| formula | space group | theory | calculated min. direct gap [eV] | calculated fundamental gap including spin–orbit effects [eV] | calculated direct gap Eg,dir with spin-orbit coupling included [eV] |
|---|---|---|---|---|---|
| Sr2BiSbO6 | C2/m | DFT-HSE06 | 4.00 | 2.86 | 3.72 |